DFT results

## (101)-oriented anatase-phase TiO2 with HF adsorbed on its previously bare surface at an areal density of 7.8 nm⁻², 1.16 nm² slab cell
r2SCAN+rVV10 results
remark: a rebuilt layer, which a real surface needn't reach
average Bader charge on added F atoms coordinated to 1 Ti: -0.67 e
mean F-Ti bond length for added F bonded to 1 Ti: 1.828 Å

## copper (110) surface, bare before adsorption, with 22.3 × 10¹⁴ O atoms/cm² adsorbed, 0.72 nm² slab cell
r2SCAN+rVV10 results
remark: a rebuilt layer, which a real surface needn't reach; r2SCAN+rVV10's magnetism here may be an artefact
average Bader charge of added O bonded to 4 Cu, at least one of which lies more than 0.6 Å above it: -1.10 e
average O-Cu bond length for added O bonded to 4 Cu (at least one of them more than 0.6 Å above the O): 1.944 Å